DFT results

MgSe4W (C2/c, no. 15) by optB88-vdW (remark: doubtful: it includes the strain energy of another functional's geometry) -> formation energy from the elements -0.50 eV per atom